Simulation summary

Task: estimate the r²SCAN result for an O atom (bonded to 1 In, 1 Ga and 1 Zn; 3.17 Å from the defect) at an O vacancy holding two H (charge +2; as one H on metal and a hydroxyl; the missing O was bonded to 2 In and 1 Ga; nearest metals Ga at 1.7 Å, In at 2.0 Å, In at 2.4 Å, Ga at 3.3 Å and Zn at 3.8 Å) in InGaZnO4 (amorphous, low density, 4.75 g/cm³) (remark: such values missed their lab check; a learned potential made the glass).
Answer: ¹⁷O quadrupolar coupling constant C_Q 5.03 MHz and EFG asymmetry parameter η 0.88